We ran PBEsol on r2SCAN geometries on W dissolved in cubic hafnium carbide (HfC) (#225) (rich limits from the elemental reference phases or the onset of spontaneous vacancy formation, neglecting secondary compound phases) (remark: the same calculation in r2SCAN missed its lab check; this route is in doubt) and found that its activation energy for Hf-vacancy-mediated diffusion at equilibrium under Hf-rich conditions, referenced to the most stable site is 13.73 eV and its equilibrium activation energy for diffusion by the Hf vacancy mechanism, relative to its most stable site (C-rich limit) is 12.52 eV.